Computed values

adsorbate-free Pd(111), surface Pd atom (bonded to 9 Pd, and to N of the adsorbate; 0.2 Å above the adsorbate-free surface's top heavy atom; one of 2 alike) beside intact adsorbed Hf(NMe2)4, at a coverage of 0.95/nm²
functional: PBEsol ΔSCF on r²SCAN+rVV10 geometries
remark: its lab check passed, but had no case like this
binding energy of the Pd 3d5/2 photoemission line (zero at the Fermi level, calibrated using one measured line): 335.68 eV
Pd 3d5/2 core-level shift with respect to the substrate line: 0.59 eV

adsorbed MoBr4 on the Si-terminated tetragonal-phase MoSi2(112) slab with a preadsorbed CH3 coverage of 6.5 nm⁻², surface cell area 1.24 nm²
functional: r²SCAN+rVV10//rev-vdW-DF2
remark: the layer has a lower arrangement that the search missed; may include a further rebuilding of the surface; a rough estimate, and no saddle; the path's top lies elsewhere
E_barrier for adlayer penetration, from the gas phase: 0.25 eV